First-principles data

[revTPSS] HfZrVN3 (space group P3m1), -2.4% (0001) biaxial strain (remark: doubtful): density of states within about 0.2 eV of the Fermi level = 0.467 states/eV per atom
[RPBE] TiW (space group Pm-3m), uniaxial strain ε = +1.2% along [111]: density of states within about 0.2 eV of the Fermi level = 1.733 states/eV per atom, mean Fermi velocity = 4.304 10⁵ m/s, energy relative to the unstrained cell = 1.062 meV/atom, uniaxial stress, positive in tension = 1.821 GPa